Simulation summary

At the HSE06 ΔSCF on r2SCAN geometries level, the metal atom (of those within 4 Å) whose 1s level changes most at an O vacancy (charge +2) in a-InZnO (In:Zn = 2:1) (remark: not checked against measurements; a learned potential made the glass; some sites include a lasting rearrangement of the glass) shows a scatter (1σ) of the core-level Zn 2p binding-energy shift (over 11 sites where that is Zn) of 0.36 eV.
According to HSE06 ΔSCF on r2SCAN geometries, a metal with a share of the trapped electrons at interstitial H (charge -1; with two electrons trapped on metals) in low-density amorphous InGaZnO4 (4.75 g/cm³) (remark: not checked against measurements; a learned potential made the glass; some sites may ionize in a larger cell; some sites aren't minima in HSE06; some sites include a lasting rearrangement of the glass; most sites are probably less stable than at charge +1) has a scatter (1σ) of the core-level Zn 2p binding-energy shift (over 8 sites where that is Zn) of 0.25 eV.
At the r2SCAN ΔSCF level, a metal with a share of the trapped electrons at an O vacancy holding one H (charge -1; with two electrons trapped on metals) in a-GaZnO (Ga:Zn = 1:5) (remark: not checked against measurements; a learned potential made the glass; some sites may ionize in a larger cell; some sites aren't minima in HSE06; most sites are probably less stable than at charge +1) shows a scatter (1σ) of the core-level Zn 2p binding-energy shift (over 31 sites where that is Zn) of 0.31 eV.